Calculated properties

- pyrite-type OsS2 (Pa-3), on the r2SCAN structure: G0W0 from r2SCAN calculated band gap 0.47 eV; vs expt.: optical gap = 2.0 eV (pyrite, polycrystal)
- rhombohedral TaAgO<sub>3</sub> (R3c), geometry optimized with r2SCAN: G0W0 from HSE06 calculated band gap 3.97 eV